## alpha-WB (space group I4_1/amd, #141)
DFT-PBEsol results
remark: not checked against measurements
ρ₀λ product along a (constant mean free path approximation): 9.21 ×10⁻¹⁶ Ω m²
resistivity–mean free path product for transport along c, constant-λ approximation: 13.9 ×10⁻¹⁶ Ω m²
direction-averaged ρ₀λ product (constant mean free path approximation): 10.4 ×10⁻¹⁶ Ω m²